O vacancy holding two H in amorphous InGaZnO4, n-type limit (E_F at the CBM), references ½O2 and ½H2 by HSE06 (relaxed in HSE06) (remark: a learned potential made the glass; not checked against measurements; some of its traps are shallow in r2SCAN, and may ionise in a larger cell) => standard deviation of the formation energy over sites, charge state 0 0.46 eV